Calculations on FeCo2Ni (R3m) with PBEsol+DMFT yield a largest lasting moment of a d shell in the paramagnet of 1.555 μB and a largest instantaneous moment of a d shell of 2.280 μB.
With PBEsol+DMFT, we obtain for Nb4NiInC2 (P-6m2) a largest lasting moment of a d shell in the paramagnet of 0.092 μB and a largest instantaneous moment of a d shell of 1.703 μB.
Calculations on Ba2CaRuO6 (Fm-3m) with PBEsol+DMFT (remark: not the ground state) yield a largest lasting moment of a d shell in the paramagnet of 1.374 μB, a largest instantaneous moment of a d shell of 2.073 μB and a mass enhancement of the quasiparticles of 2.157.
With PBEsol+DMFT, we obtain for a neutral vacancy on the Rh sublattice in HfFeRhIn (F-43m) (supercell of 32 atoms) a largest lasting moment of a d shell in the paramagnet of 0.872 μB and a largest instantaneous moment of a d shell of 1.903 μB.
Calculations on a Cd substitutional on Mn in YMn2O6 (P-31m) (1 out of 6) with PBEsol+DMFT yield a largest lasting moment of a d shell in the paramagnet of 2.654 μB and a largest instantaneous moment of a d shell of 2.953 μB.
With PBEsol+DMFT, we obtain for a Pd substitutional on Ir in B2 IrAl (Pm-3m) (1 out of 16) a largest lasting moment of a d shell in the paramagnet of 0.038 μB and a largest instantaneous moment of a d shell of 0.694 μB.
With PBEsol+DMFT, we obtain for the (001) Rb2VSe5 surface (C2) (9.8-Å-thick slab) (remark: not the ground state) a largest lasting moment of a d shell in the paramagnet of 0.062 μB and a largest instantaneous moment of a d shell of 1.732 μB.
With PBEsol+DMFT, we obtain for the (001) surface of YNiGa2 (Cmcm) (6.6 Å film) a largest lasting moment of a d shell in the paramagnet of 0.036 μB, a largest instantaneous moment of a d shell of 1.010 μB and a mass enhancement of the quasiparticles of 1.064.
Calculations on Fe substituting for Si (site 5 of 5) in CaSi2O5 (P-1) (1 in 8) with PBEsol+DMFT yield a largest lasting moment of a d shell in the paramagnet of 3.786 μB and a largest instantaneous moment of a d shell of 3.911 μB.
Calculations on TiVRhGa (F-43m) with PBEsol+DMFT yield a largest lasting moment of a d shell in the paramagnet of 2.575 μB and a largest instantaneous moment of a d shell of 2.922 μB.
With PBEsol+DMFT, we obtain for the (001) Ir2Co5 surface (C2/m) (11.2-Å-thick slab) a largest lasting moment of a d shell in the paramagnet of 1.146 μB, a largest instantaneous moment of a d shell of 1.772 μB and a mass enhancement of the quasiparticles of 2.112.
With PBEsol+DMFT, we obtain for Hf2TaRu (P4/mmm) a largest lasting moment of a d shell in the paramagnet of 0.000 μB, a largest instantaneous moment of a d shell of 1.464 μB and a mass enhancement of the quasiparticles of 1.017.